| formula | case | method | remark | min. d(F–Zr), adsorbate F to surface Zr [Å] | maximum change in Xe–F bond length upon adsorption [Å] |
|---|---|---|---|---|---|
| XeF2 adsorbed on bare monoclinic ZrO2(-111) | coverage 0.75 per nm², intact | r²SCAN+rVV10 | at best metastable, as a reacted form is lower in r2SCAN+rVV10 | 2.29 | 0.099 |